Within r2SCAN+rVV10, a shorted capacitor of wurtzite AlN (0001) on Pt(111) and under Ti-ended TiN(111) (8 cation planes thick, fcc Pt and rock-salt TiN strained to fit the film, abrupt single-domain model, polarized away from the top interface, at the interface that the polarization points toward) (remark: not checked against measurements) is found to have an areal density of Al(film)–Pt(electrode) contacts of 24.0 per nm², a minimum distance between Al in the film and Pt in the electrode of 2.55 Å and an average Al(film)–Pt(electrode) contact distance of 2.70 Å.
a short-circuited Pt(111)/wurtzite Al0.67Sc0.33N(0001)/Pt(111) capacitor (8 cation planes thick, ordered alloy with zigzag chains of the rarer cation, fcc Pt strained to fit the film, abrupt single-domain model, with Al in place of the metal of the electrode's first plane at its top interface, polarized away from the top interface, at the interface that the polarization points toward) was studied in r2SCAN+rVV10 (remark: not checked against measurements; an electrode reconstructed), where its areal density of Al(film)–Pt(electrode) contacts equals 10.9 per nm², its minimum distance between Al in the film and Pt in the electrode equals 2.53 Å, its average Al(film)–Pt(electrode) contact distance equals 2.71 Å, its areal density of Sc(film)–Pt(electrode) contacts equals 14.5 per nm², its minimum distance between Sc in the film and Pt in the electrode equals 2.67 Å and its average Sc(film)–Pt(electrode) contact distance equals 3.13 Å.